Simulation summary

At the linear response in PBEsol, with spin-orbit coupling level, ThTl3 (Pm-3m) shows an electron-phonon coupling strength (SOC included) of 0.56.